| Compound | Case | Method | Remark | Result |
|---|---|---|---|---|
| oxygen-vacancy–hydrogen complex near the interface of an amorphous SiO$_{2}$ film on amorphous InGaZnO$_{4}$ | 6.4 Å into the amorphous InGaZnO4 from interface 1 | HISS | one site in one model; the passivant doesn't stay bonded at the defect; includes a wider rearrangement of the stack; an unsure charge correction; not checked against measurements | dissociation energy for release of a free H atom, E$_{F}$ = E$_{CBM}$ of a-InGaZnO$_{4}$ 2.78 eV |
| aluminum substituting for indium together with added hydrogen near the amorphous Al$_{2}$O$_{3}$/amorphous In$_{3}$GaZn$_{2}$O$_{8}$ interface | 0.1 Å into the amorphous Al2O3 from interface 1 | HISS | one site in one model; its depth differs with its charge; not checked against measurements | binding energy of H relative to a free H atom (positive if bound), charge state +2 before and after binding 4.05 eV; hydrogen binding energy (positive when bound, relative to the free atom) for E$_{F}$ at the top of the valence band of amorphous In$_{3}$GaZn$_{2}$O$_{8}$ 5.68 eV |
| Si₂N dangling-bond center near the Si(001)–Si$_{3}$N$_{4}$ interface after H addition | 4.4 Å into the amorphous Si3N4 from interface 1 | HISS | one site in one model; a lower structure may be missing; not checked against measurements | binding energy of H relative to a free H atom (positive if bound), charge state 0 before and after binding 4.72 eV; hydrogen binding energy referenced to the free atom for a Fermi level at the silicon valence band edge (positive when bound) 4.72 eV; BE relative to gas-phase atomic H (E$_{F}$ = (E$_{C}$ + E$_{V}$)/2 of Si, positive = favorable binding) 4.12 eV; H binding energy with respect to the isolated atom, Fermi energy at the conduction-band edge of Si (positive if binding is favourable) 3.42 eV |
| a Si dangling bond (backed by three O) with added H near the interface of nitrided SiO2 on Si0.75Ge0.25(110) strained to Si | 6.1 Å into the amorphous SiO2 from interface 1 | HISS | one site in one model; a lower structure may be missing; the same calculation in HSE06 missed its lab check | binding energy of H relative to a free H atom (positive if bound), charge state 0 before and after binding 4.29 eV; binding energy with respect to free atomic hydrogen (positive if favorable) for a Fermi level at the Si$_{0.75}$Ge$_{0.25}$ valence band edge 3.99 eV; E$_{bind}$(H) (isolated-atom reference, exothermic positive, E$_{F}$ at midgap of Si$_{0.75}$Ge$_{0.25}$) 4.29 eV; energy released on binding a free H atom with the Fermi level at the bottom of the Si$_{0.75}$Ge$_{0.25}$ conduction band 4.29 eV |
| O dangling bond (backed by one Si) with added H near the interface of SiO2 on Si(110) | 5.8 Å into the amorphous SiO2 from interface 1 | HISS | one site in one model; a lower structure may be missing; the same calculation in HSE06 missed its lab check | binding energy of H relative to a free H atom (positive if bound), charge state 0 before and after binding 5.50 eV; hydrogen binding energy referenced to the free atom for a Fermi level at the silicon valence band edge (positive when bound) 5.36 eV; BE relative to gas-phase atomic H (E$_{F}$ = (E$_{C}$ + E$_{V}$)/2 of Si, positive = favorable binding) 4.66 eV; H binding energy with respect to the isolated atom, Fermi energy at the conduction-band edge of Si (positive if binding is favourable) 3.95 eV |
| O vacancy with one extra H atom near the interface between (001)-oriented bixbyite In$_{2}$O$_{3}$ and an amorphous Al$_{2}$O$_{3}$ overlayer | 1.9 Å into the amorphous Al2O3 from interface 1 | HISS | one site in one model; includes a wider rearrangement of the stack; a lower structure may be missing; the passivant doesn't stay bonded at the defect; its depth differs with its charge; not checked against measurements | hydrogen binding energy relative to the gas-phase atom (Fermi level at the valence-band maximum of In$_{2}$O$_{3}$ in the bixbyite structure, positive if favourable) 6.73 eV; binding energy with respect to free atomic hydrogen for a mid-gap Fermi level in bixbyite-type In$_{2}$O$_{3}$ (positive means favourable) 4.96 eV; H binding energy relative to the gas-phase atom (positive when bound, electron chemical potential at the CBM of bixbyite In$_{2}$O$_{3}$) 3.18 eV |
| oxygen-vacancy–hydrogen complex near the interface of an amorphous Al$_{2}$O$_{3}$ film on amorphous InGa$_{3}$Zn$_{2}$O$_{8}$ | 0.8 Å into the amorphous InGa3Zn2O8 from interface 2 | hybrid DFT (HSE06) | one site in one model; a lower structure may be missing; the passivant doesn't stay bonded at the defect; includes a wider rearrangement of the stack; not checked against measurements | binding energy of H relative to a free H atom (positive if bound), charge state +2 before and after binding 0.64 eV; hydrogen binding energy (positive when bound, relative to the free atom) for E$_{F}$ at the top of the valence band of amorphous InGa$_{3}$Zn$_{2}$O$_{8}$ 5.56 eV; dissociation energy for release of a free H atom, E$_{F}$ at midgap of a-InGa$_{3}$Zn$_{2}$O$_{8}$ 4.13 eV; dissociation energy for release of a free H atom, E$_{F}$ = E$_{CBM}$ of a-InGa$_{3}$Zn$_{2}$O$_{8}$ 2.70 eV |
| tungsten substituting for indium together with added hydrogen near the amorphous HfO$_{2}$/amorphous In$_{3}$GaZn$_{2}$O$_{8}$ interface | 3.0 Å into the amorphous In3GaZn2O8 from interface 1 | DFT (r2SCAN) | one site in one model; the passivant doesn't stay bonded at the defect; not checked against measurements | binding energy of H relative to a free H atom (positive if bound), charge state +3 before and after binding 2.46 eV; hydrogen binding energy (positive when bound, relative to the free atom) for E$_{F}$ at the top of the valence band of amorphous In$_{3}$GaZn$_{2}$O$_{8}$ 3.94 eV; dissociation energy for release of a free H atom, E$_{F}$ at midgap of a-In$_{3}$GaZn$_{2}$O$_{8}$ 3.35 eV; dissociation energy for release of a free H atom, E$_{F}$ = E$_{CBM}$ of a-In$_{3}$GaZn$_{2}$O$_{8}$ 2.76 eV |
| Cl on S's site with added H near the interface of amorphous HfO2 on monolayer MoS2 | 1.3 Å into the monolayer MoS2 from interface 1 | r²SCAN+rVV10 | one site in one model; includes a wider rearrangement of the stack; a broken-symmetry spin state; its depth differs with its charge; not checked against measurements | binding energy of H relative to a free H atom (positive if bound), charge state -2 before and after binding 1.56 eV; binding energy (positive if bound) relative to a free H atom (Fermi level at the CBM of monolayer MoS2) 2.16 eV |
| nitrogen substituting for oxygen together with added hydrogen near the amorphous Al$_{2}$O$_{3}$/amorphous InGaZnO$_{4}$ interface | 2.7 Å into the amorphous InGaZnO4 from interface 2 | hybrid DFT (HSE06) | one site in one model; not checked against measurements | binding energy of H relative to a free H atom (positive if bound), charge state 0 before and after binding 4.62 eV |
| C on Si's site with added H near the interface of SiO2 on the polar faces of 4H-SiC | 0.8 Å into the 4H-SiC from interface 1, the Si face, (0001), of 4H-SiC against SiO2 | HISS | one site in one model; includes a wider rearrangement of the stack; the passivant doesn't stay bonded at the defect; its depth differs with its charge; not checked against measurements | binding energy of H relative to a free H atom (positive if bound), charge state +2 before and after binding 2.28 eV; binding energy of H relative to the gas-phase atom (Fermi energy at the valence-band maximum of 4H-SiC, positive if favourable) 3.26 eV |
| oxygen-vacancy–hydrogen complex near the interface of an amorphous HfO$_{2}$ film on amorphous InGaZnO$_{4}$ | 5.7 Å into the amorphous HfO2 from interface 1 | hybrid DFT (HSE06) | one site in one model; a lower structure may be missing; not checked against measurements | binding energy of H relative to a free H atom (positive if bound), charge state +2 before and after binding 0.03 eV |
| a Ge dangling bond (backed by two Ge and one Si) with added H near the interface of SiO2 on relaxed Si0.25Ge0.75(001) | 0.5 Å into the Si0.25Ge0.75 from interface 2 | HISS | one site in one model; a lower structure may be missing; the same calculation in HSE06 missed its lab check | binding energy of H relative to a free H atom (positive if bound), charge state 0 before and after binding 3.26 eV; binding energy with respect to free atomic hydrogen (positive if favorable) for a Fermi level at the Si$_{0.25}$Ge$_{0.75}$ valence band edge 3.26 eV; E$_{bind}$(H) (isolated-atom reference, exothermic positive, E$_{F}$ at midgap of Si$_{0.25}$Ge$_{0.75}$) 3.26 eV; energy released on binding a free H atom with the Fermi level at the bottom of the Si$_{0.25}$Ge$_{0.75}$ conduction band 2.78 eV |
| As on Ga's site with added H near the interface of Al2O3 on As-terminated In0.5Ga0.5As(001) | 8.3 Å into the In0.5Ga0.5As from interface 1, the upper As-terminated (001) face of In0.5Ga0.5As against Al2O3 | DFT (r2SCAN) | one site in one model; the passivant doesn't stay bonded at the defect; not checked against measurements | binding energy of H relative to a free H atom (positive if bound), charge state +1 before and after binding 2.13 eV; binding energy with respect to free atomic hydrogen (positive if favorable) for a Fermi level at the In$_{0.5}$Ga$_{0.5}$As valence band edge 2.13 eV; E$_{bind}$(H) (isolated-atom reference, exothermic positive, E$_{F}$ at midgap of In$_{0.5}$Ga$_{0.5}$As) 2.13 eV; energy released on binding a free H atom with the Fermi level at the bottom of the In$_{0.5}$Ga$_{0.5}$As conduction band 2.13 eV |
| oxygen-vacancy–hydrogen complex near the interface of an amorphous Al$_{2}$O$_{3}$ film on amorphous InGaZn$_{4}$O$_{7}$ | 0.4 Å into the amorphous Al2O3 from interface 2 | DFT (r2SCAN) | one site in one model; the passivant doesn't stay bonded at the defect; includes a wider rearrangement of the stack; not checked against measurements | binding energy of H relative to a free H atom (positive if bound), charge state +1 before and after binding 3.82 eV |
| an O vacancy with added H near the interface of orthorhombic Hf0.5Zr0.5O2(100) on amorphous SiO2 | 0.7 Å into the orthorhombic Hf0.5Zr0.5O2 from interface 1 | hybrid DFT (HSE06) | one site in one model; not checked against measurements | binding energy of H relative to a free H atom (positive if bound), charge state +1 before and after binding 3.61 eV; binding energy of H relative to a free H atom (positive if bound), charge state 0 before and after binding 3.24 eV; binding energy (positive if bound) relative to a free H atom (Fermi level at the CBM of orthorhombic Hf0.5Zr0.5O2) 3.24 eV |